Simulation summary

formula	symmetry	case	theory	electronic DOS in a window of about ±0.2 eV centered on the Fermi energy [states/eV per atom]
Ti3MoGa2	P4/mmm	(110) surface, 4.5 Å film	DFT-PBEsol	1.808
Y₂CuAs₂(112̄0) slab	P6₃/mmc, #194	8.1 Å film	DFT-PBEsol	0.569
Y3CuZn2	P4/mmm	(101) surface, 6.6 Å film	DFT (r2SCAN)	1.023
Sc₃Cu₃SiGe₂(101̄0) slab	P6̄2m, #189	22.2 Å film	DFT (r2SCAN)	0.225